Calculated properties

| Crystal | Symmetry | System | Theory | Remark | Result |
|---|---|---|---|---|---|
| 3C-SiC | F-43m | Cr on Si's site, 3C polytype, charge +1, spin 1/2, about D2d symmetry, nucleus: Si with 4 C at 1.88 to 1.89 Å, 4.36 Å from the atom with the most spin, mean of 4 alike | PBEsol on HSE06 geometries | - | Voronoi spin population of the atom 0.000 electrons |
| wurtzite GaN | - | Mn replacing Ga adjacent to F in an interstitial position, charge +2, spin 1/2, about Cs symmetry, nucleus: Ga with 4 N at 1.93 to 1.99 Å, 3.19 Å from the atom with the most spin, mean of 2 alike | PBEsol on HSE06 geometries | may be spin-contaminated | Voronoi spin population of the atom 0.009 electrons |
| diamond cubic Si | Fd-3m | Ga at a substitutional site adjacent to Co in an interstitial position, charge 0, spin 1, about C3v symmetry, nucleus: Si with 4 Si at 2.35 to 2.36 Å, 4.55 Å from the atom with the most spin, mean of 3 alike | HSE06 | - | Voronoi spin population of the atom 0.006 electrons; s-orbital spin population in the atom's PAW sphere 0.001 electrons; local p-channel spin population (PAW-sphere projection) 0.002 electrons |
| monoclinic HfO2 | P21/c | Lu on Hf's site next to interstitial Cu, charge -1, spin 1/2, about C1 symmetry, nucleus: Hf with 7 O at 2.08 to 2.30 Å and 1 Cu at 2.59 Å, 2.59 Å from the atom with the most spin | PBEsol on HSE06 geometries | this charge is never the stable one | Voronoi spin population of the atom 0.141 electrons |